Computed values

Compound; Space group; Case; Functional; Remark; Lowest optical phonon frequency at Γ (imaginary shown as negative) [cm⁻¹]
VW₂N₃; R32; -; SevenNet-l3i5 (machine-learned potential); -; 68.28
Al₄Sb₃As; Amm2; (001) plane strained biaxially by +1.6%; PET-OMAD-S (machine-learned potential); -; 52.65
GaAlBi2; P3m1; -; PET-OMat-S (machine-learned potential); -; 28.72
CdCl2-type NiI₂; -; -; DFT (LDA); not the ground state; 78.30